Compound  Symmetry  Method  Result
C2 P1 Zr4  Cmcm, #63  r2SCAN  mean Bader charge (Zr) 1.57 e; mean Bader charge (C) -2.19 e; mean Bader charge (P) -1.90 e
Co1 Cu1 S4 Si1  Imma, #74  HSE06  calculated least direct gap 1.54 eV; calculated band gap with spin-orbit coupling 1.43 eV